{"compound": "antiperovskite Ni3InN", "system": "(3 1 0) facet, spin polarisation off", "method": "DFT (r2SCAN)", "vacuum work function [eV]": 4.56}
{"compound": "Lu2AsTe", "space_group": "R-3m, rhombohedral", "system": "(10-14) facet", "method": "r2SCAN+rVV10", "vacuum work function [eV]": 3.12}
{"compound": "A15 Mo3Si", "space_group": "Pm-3n", "system": "(211) surface", "method": "r2SCAN+rVV10", "vacuum work function [eV]": 4.33}
{"compound": "Li2Zn3Ga", "space_group": "R-3m", "system": "(01-12) surface", "method": "DFT (r2SCAN)", "vacuum work function [eV]": 3.86}
{"compound": "Ti2CN", "space_group": "P4/mmm", "system": "(110) surface", "method": "DFT (PBEsol)", "vacuum work function [eV]": 3.59}
{"compound": "Co3Al3Si4", "space_group": "Im-3m, cubic", "system": "(1 1 1) facet, spin polarisation off", "method": "DFT (r2SCAN)", "vacuum work function [eV]": 4.54}
{"compound": "Sc2PdGe", "space_group": "Fm-3m", "system": "(110) surface", "method": "DFT (r2SCAN)", "vacuum work function [eV]": 3.70}
{"compound": "χ-WCo3", "system": "(0001) facet", "method": "DFT (r2SCAN)", "vacuum work function [eV]": 5.04}
{"compound": "A15 Ti3Ir", "space_group": "Pm-3n, cubic", "system": "(1 1 1) facet", "method": "DFT (r2SCAN)", "vacuum work function [eV]": 3.57}
{"compound": "DyRhSb", "space_group": "Pnma", "system": "(101) surface", "method": "DFT (r2SCAN)", "vacuum work function [eV]": 3.33}
{"compound": "L12 Cu3Ag", "space_group": "Pm-3m, cubic", "system": "(1 1 0) facet", "method": "RPBE", "vacuum work function [eV]": 4.26}
{"compound": "YScO2", "space_group": "R-3m, rhombohedral", "system": "(02-21) facet", "method": "DFT (r2SCAN)", "vacuum work function [eV]": 2.63}